1. Ti₃Au₃Zn₃Al₂Ga (P1̄), P-1 order with 67% unlike pairs: hybrid DFT (HSE06) theoretical bandgap 0.00 eV